Calculated properties

Formula & Symmetry & Method & Computed widest gap near the Fermi level [eV] & Computed gap between filled and empty levels [eV] \\
\hline
orthorhombic CdSnPSb & I212121 & DFT-HSE06 & 0.368 & 0.368 \\